According to rev-vdW-DF2, 5-atom Nb cluster on α-cristobalite SiO2(101) with 4.9 F per 100 Å² (lowest form found, unreacted with the surface) (remark: the same calculation in r2SCAN+rVV10 missed its lab check; rests on an intact structure that is metastable against reacting with the surface) has a binding energy per atom against isolated adatoms (positive if bound) of 4.10 eV, an energy to detach one atom as an isolated adatom of 5.39 eV, an energy per atom relative to the bulk metal of 2.79 eV and an energy to split into adsorbed clusters of 3 and 2 atoms of 5.28 eV.

According to r²SCAN+rVV10, a 2-atom Sb cluster on bare TaC(100) (lowest form found, unreacted with the surface) (remark: this method missed its lab check; the flat form may be barely stable, or a saddle) has a binding energy per atom against isolated adatoms (positive if bound) of -0.54 eV, an energy to detach one atom as an isolated adatom of -1.09 eV and a binding energy per atom against free atoms (positive if bound) of 2.83 eV.

At the DFT (PBEsol) level, a 6-atom zinc nucleus on the clean ZrN(100) surface (lowest form found, unreacted with the surface) (remark: the same calculation in r2SCAN+rVV10 missed its lab check; a larger cell may hold a lower, longer shape; the flat form isn't level) shows a binding energy per atom against isolated adatoms (positive if bound) of 0.40 eV, an energy to detach one atom as an isolated adatom of 0.59 eV, an energy per atom relative to the bulk metal of 0.48 eV, a binding energy per atom against free atoms (positive if bound) of 1.10 eV, an energy to split into adsorbed clusters of 4 and 2 atoms of 0.83 eV and an energy to split into adsorbed clusters of 3 and 3 atoms of 1.01 eV.

According to r²SCAN+rVV10, 3-atom Cu cluster on the clean buckled-dimer Ge(100)-p(2×2) surface (lowest form found, unreacted with the surface) (remark: this method missed its lab check; an atom lies within the surface; may include a change of the surface itself; includes the cost of raising sunken adatoms to the surface) has a binding energy per atom against isolated adatoms (positive if bound) of -0.11 eV and an energy to detach one atom as an isolated adatom of -0.32 eV.